formula; space group; method; frequency of the highest polar LO mode [cm-1]
Ba2Ru3O8; C2/m, No. 12; r2SCAN and HSE06; 670